| compound | space group | case | theory | remark | result |
|---|---|---|---|---|---|
| otherwise H-covered InN(000-1) | - | reaction CH3* + H* → CH4(g) (recombinative desorption) at two neighbouring top atoms (N-CH3 and N-H), H on three top atoms in four, 1.30 nm² cell | r²SCAN+rVV10 | not checked against measurements | reaction energy with products at infinite separation 3.54 eV |
| ordered Ga₀.₈₇₅Al₀.₁₂₅As | #216 | Ti incorporated on the Al sublattice (TiAl), alloy with an ordered atomic arrangement | HSE06 | - | dNN(Ti–As) at q = +1 2.46 Å; magnitude of the Ti displacement from its lattice site for defect charge +1 0.06 Å; dNN(Ti–As) at q = -1 2.53 Å; magnitude of the Ti displacement from its lattice site for defect charge -1 0.00 Å |
| Mo(110), with half a layer of O in threefold hollows (2×1) | - | Mo atom (in ClMoO2; bonded to 2 O and Cl, and to O and Mo of the surface) of the adsorbed product of the step MoO2Cl2 → MoO2Cl* + Cl*, coverage 0.89 per nm² | RPBE ΔSCF on r²SCAN+rVV10 geometries | its lab check passed, but had no case like this; the product may have lower forms; less sure for a transition metal in a compound | Mo 3d5/2 binding energy (referenced to the Fermi level, calibrated to one measured line) 229.39 eV; molybdenum 3d5/2 core-electron binding energy shift (ΔCEBE) from the same level in the substrate 1.50 eV |
| I41/amd TiO₂ (anatase) as a freestanding (110) slab 12 cation layers thick | - | HF coverage of 1 per 25 Å² on each side | r²SCAN on r²SCAN+rVV10 geometries | not checked against measurements; these methods wrongly put other TiO2 phases below rutile | total energy minus the energies of bulk rutile (P42/mnm) and isolated HF at 0 K -21.4 meV per cation; E_bulk(parent crystal) − E_bulk(rutile, P42/mnm) -42.5 meV per cation |
| amorphous oxide of In and Ga in the atomic ratio 1:5 | - | O atom (bonded to 3 Ga; 2.60 Å from the defect) at an O vacancy holding one H (charge -1; as H on metal; the missing O was bonded to 3 Ga; nearest metals Ga at 1.4 Å, Ga at 1.9 Å, Ga at 2.0 Å, Ga at 3.2 Å and Ga at 3.5 Å) | r2SCAN | such values missed their lab check; a learned potential made the glass; metals trap two of the electrons, and in HSE06 such forms are almost never as stable as charge +1 | ¹⁷O quadrupolar coupling constant C_Q 4.04 MHz; ηQ 0.53 |
| α-cristobalite SiO₂(101) with 4.9 Q³ silanols/nm² | - | N atom (in C6H18N3Zr; bonded to 2 H and Zr; accepting an H bond from O) of the adsorbed product of the step O-Zr(NEtMe)3* + NH3 → O-Zr(NH2)(NEtMe)2* + HNEtMe (earlier: Zr(NEtMe)4 binds at O-H and loses NEtMe as HNEtMe), surface coverage 0.61 nm⁻² | r²SCAN on r²SCAN+rVV10 geometries | the product may have lower forms | ground-state QTAIM charge of N -1.44 e; final-state partial charge on N from Bader analysis, including the charge of the core hole -1.30 e; Bader electrons gained by the adsorbate upon core-hole creation (overestimates the charge transfer) 0.15 |
| (110) CaTiO₃/CaHfO₃ perovskite SL | - | 1/1 stacking of cation planes, stress-free, space group P21/c, pseudocubic axes a ≤ b, single domain, 0 K, fixed strain | PBEsol | the same calculation in r2SCAN+rVV10 missed its lab check; r2SCAN+rVV10 overestimates undoped CaTiO3's permittivity | dielectric constant perpendicular to the layers from a finite difference between ±1 MV/cm 35.1; field-induced out-of-plane polarization at 1 MV/cm 3.02 μC cm⁻²; energy storage density at 1 MV/cm perpendicular to the layers 1.51 J/cm³ |
| amorphous oxide of In and Zn in the atomic ratio 1:2 | - | Zn atom (bonded to 5 O at 2.09 to 2.27 Å), quenched structure 5, no defects | HSE06 on r²SCAN geometries | such values missed their lab check; a learned potential made the glass | electric quadrupole interaction constant C_Q(⁶⁷Zn) 19.2 MHz |
| YAG (Y3Al5O12) | Ia-3d | interstitial Cl | HSE06 | the guest may have taken a host atom's site | dNN(Cl–Al) at q = +1 2.27 Å; dNN(Cl–Al) at q = 0 2.29 Å |
| gaseous AlCl2(NMe3) | - | name: dichloro(trimethylamine)aluminium | G0W0@ωB97X-D3(BJ)//ωB97X-D3(BJ) | not checked against measurements | ionization energy of occupied level 13, counted from the highest, degenerate levels grouped 17.3 eV; ionization energy of occupied level 14, counted from the highest, degenerate levels grouped 18.0 eV; ionization energy of occupied level 15, counted from the highest, degenerate levels grouped 21.2 eV; ionization energy of occupied level 16, counted from the highest, degenerate levels grouped 23.9 eV; ionization energy of occupied level 17, counted from the highest, degenerate levels grouped 24.1 eV; ionization energy of occupied level 18, counted from the highest, degenerate levels grouped 24.2 eV |
| Si dangling bond (backed by two Si and one O) with added F near the interface of SiO2 on Si0.75Ge0.25(001) strained to Si | - | in the Si₀.₇₅Ge₀.₂₅, 0.8 Å away from interface 2 | HSE06 | one site in one model; the site was built around H, so may be tight; a lower structure may be missing; not checked against measurements | EB for F relative to F_i 8.4 Å into Si₀.₇₅Ge₀.₂₅ (EF at Si₀.₇₅Ge₀.₂₅ VBM, EB > 0 bound) 2.30 eV; fluorine binding energy (> 0 if bound) relative to the interstitial 8.4 Å within Si₀.₇₅Ge₀.₂₅, EF at mid-gap of Si₀.₇₅Ge₀.₂₅ 3.07 eV; F trapping energy relative to the F interstitial 8.4 Å into Si₀.₇₅Ge₀.₂₅ (positive = bound), EF = EC of Si₀.₇₅Ge₀.₂₅ 2.83 eV |
| monoclinic HfO2 | P21/c | Ba on Hf's site next to F on O's site, on the O site with 3 Hf neighbours at a mean 2.08 Å, net spin 0 μB at charge +1 and 1 μB at charge 0 | HISS + one-dimensional multiphonon theory with HSE06 coupling | a lower electronic state was found; one charge is never the lowest (negative U); the carrier changes its orbital on the way; the host also self-traps holes; such values missed their lab check badly, and real capture can be far faster | hole trapping cross-section at 300 K, direct multiphonon mechanism, trap charge 0 before capture 1.9e-17 cm² |
| complex of one oxygen vacancy and 2 hydrogen atoms near the interface of amorphous Al₂O₃ with the β-Ga₂O₃(2̄01) substrate | - | at a depth of 3.3 Å inside the β-Ga₂O₃, measured from interface 1 | HSE06 | one site in one model; the passivant doesn't stay bonded at the defect; this method missed its lab check | isotropic Ga-69 hyperfine coupling constant of the atom with the largest spin density, charge state +3 1709.4 MHz |
| a Si vacancy with added H near the interface of Si3N4 on Si(001) | - | 1.2 Å into the Si from interface 1 | TASK | one site in one model; shallow levels aren't counted; includes a wider rearrangement of the stack | charge state stable for all Fermi levels in the Si band gap -1 e |
| elementary step SiF(CH₃)₃* + * → Si(CH₃)₃* + F* on Pt(111) | - | - | RPBE//rev-vdW-DF2 | - | transition-state energy relative to the gas-phase reactant 2.13 eV |
| Pt at the coincidence interface of Cu(111) with Ti-terminated TiN(111) | - | substituting on the most compressed Cu site, one solute atom per 0.66 nm², matched at 4:3 surface cells, rotated by 30°, TiN strained by -2.4% and -2.4% | r2SCAN | not checked against measurements; an idealized interface, with no sites tried inside the TiN | segregation energy ΔE_seg from a bulk Cu substitutional site (negative if bound) -0.02 eV |
| otherwise H-passivated Si(001)-2×1 surface | - | reaction Si2H5* → SiH* + SiH4(g) (elimination from an adsorbed fragment; the group's SiH3 leaves with one of its own H atoms) at the two atoms of one dimer (Ge-Si2H5 and Ge-H), periodic surface cell, 2.36 nm² | RPBE//r²SCAN+rVV10 | not checked against measurements | forward barrier, highest climb from a minimum to a saddle point 1.80 eV |
| beta-gallium(III) oxide | #12 | vanadium incorporated on the Ga sublattice, 1×10²⁰ defects per cm³ on octahedral gallium sites, each of charge +2, ignoring scattering by free electrons and holes | PBEsol (partly with r²SCAN force constants) + T-matrix and Boltzmann transport | the same calculation in r2SCAN missed its lab check on dopants that give free carriers; the defect's scattering is probably a little low; the change in the bonds probably reaches beyond the atoms calculated; the longest shear waves are probably too slow | average inverse phonon lifetime due to defects at 1 THz 1.1 ns⁻¹ |
| amorphous InGaZnO_x (In/Ga/Zn molar ratio 3/2/1) | - | In atom (bonded to 5 O; 3.59 Å from the defect) at interstitial H (charge +1; as a hydroxyl; nearest metals Zn at 2.4 Å, Ga at 2.5 Å, Zn at 2.5 Å, In at 2.9 Å and In at 3.1 Å) | r2SCAN | not checked against measurements; a learned potential made the glass; without the cell's charged background, about 0.2 eV higher per unit of positive charge; with the core hole its sign may differ | In 1s binding energy shift in the initial-state approximation, relative to the In mean in the pristine film 0.45 eV; initial-state contribution to the In 1s binding energy shift, referenced to the same atom with no defect present 0.19 eV |
| amorphous LaAlO3 | - | one H2O molecule | transition-state theory on r²SCAN+rVV10 | not checked against measurements; a learned potential made the glass; may hold only below about 10^-5 Pa; for the intact gas, which may also react with the glass; may be too low, as a cell with no path isn't counted; uncertain by an order of magnitude or more; a real film may be far more permeable; in some cells the gas reacts beyond the saddle, or one of the path's saddles is unconfirmed, so the barrier may be too low, or a lower path may be missing | log10(permeability in mol/(m s Pa)), 25 °C, dilute gas, median from one supercell -43.0 |
| amorphous InGaZnO_x (In/Ga/Zn molar ratio 5/1/6) | - | O atom (bonded to 3 In and 1 Zn; 2.82 Å from the defect) at interstitial H (charge -1; as a hydroxyl; nearest metals Zn at 2.6 Å, In at 2.7 Å, Ga at 2.8 Å, In at 2.9 Å and In at 2.9 Å) | r2SCAN | such values missed their lab check; a learned potential made the glass; it may ionize in a larger cell; metals trap two of the electrons, and in HSE06 such forms are almost never as stable as charge +1 | ¹⁷O quadrupolar coupling constant C_Q 1.46 MHz; ηQ 0.78 |
| amorphous InGaZnO_x (In/Ga/Zn molar ratio 1/4/1) | - | O atom (bonded to 1 In and 2 Ga; 3.84 Å from the defect) at an O vacancy (charge 0; the missing O was bonded to 3 Ga; nearest metals Ga at 1.5 Å, Ga at 1.7 Å, Ga at 2.5 Å, Ga at 3.3 Å and Ga at 3.5 Å) | HSE06 on r²SCAN geometries | such values missed their lab check; a learned potential made the glass | ¹⁷O quadrupolar coupling constant C_Q 3.42 MHz |
| regular Sn-Al bond with added 2 F near the interface of amorphous Al2O3 on SnO(001) | - | in the SnO, 0.7 Å away from interface 1 | HSE06+D3(BJ) | one site in one model; shallow levels aren't counted | stable charge state across the SnO band gap 0.00 e |
| a bilayer of PtSSe (Se-Pt-S from the bottom) on PtSe2 in AbC BcA stacking | - | sites lettered from the bottom, anions in capitals, strained to a common lattice | rev-vdW-DF2 | not checked against measurements; sensitive to the choice of valence shells | E_rel (reference: AbC AbC stacking) 33.87 meV per unit cell; interlayer separation measured between the facing planes of atoms 3.082 Å |